Simulation summary

one NO molecule on free-standing pristine hexagonal bilayer SiO2
functional: r2SCAN+rVV10
ZPE correction to the energy of the transition state for passing through, relative to the free gas: 0.051 eV

one He atom on free-standing graphene with a divacancy whose 4 rim atoms are replaced by N
functional: r2SCAN+rVV10
ZPE correction to the energy of the transition state for passing through, relative to the free gas: 0.096 eV

single krypton atom on a pristine suspended graphene membrane
functional: r2SCAN+rVV10
remark: bonds of the sheet break open
ZPE correction to the energy of the transition state for passing through, relative to the free gas: 0.031 eV

one He atom on free-standing monolayer 1H-WSe2 with two Se vacancies, one in each face and as close as they can be
functional: r2SCAN+rVV10
remark: bonds of the sheet break open
ZPE correction to the energy of the transition state for passing through, relative to the free gas: 0.091 eV